Computed values

With r²SCAN+rVV10, we obtain for the (100) surface plane of Bi3AsSe3 [P2_1/m] (Se termination above Bi) an outer atoms move out from slab middle (Se) of 0.09 Å.
With DFT (r2SCAN), we obtain for the (001) surface of Y6P2Se3S [C2/m] (ending in S over Y) a work function of 3.49 eV.
Calculations on the (101) surface plane of RhV [P4/mmm] (RhV termination above RhV) with DFT (r2SCAN) yield a surface energy of 2.51 J/m².
Calculations on a Zn vacancy (VZn) in ordered Mg0.75Zn0.25O [Pmmm] (growth conditions giving the lowest defect formation energy) with r²SCAN with HSE06 band edges (remark: further charges may be stable) yield a formation energy with Fermi level at valence band top (charge +2) of 4.41 eV, a formation energy with Fermi level at valence band top (charge -1) of 4.07 eV and a formation energy with Fermi level at valence band top (charge -2) of 5.34 eV.